First-principles data

crystal	symmetry	functional	remark	energy of mixing from ScSi and ScGe in the Cmcm structure [meV/atom]
Sc4SiGe3	Cm	rMS-RPBEl	doubtful: it includes the strain energy of another functional's geometry	5.740